- SrNi2In2, (001) surface slab, approximately 10 Å thick, indexed in the unit cell of the ordered structure: r²SCAN calculated bandgap energy 0.0 eV
- TaAs2 [#139]: LDA calculated bandgap energy 0.0 eV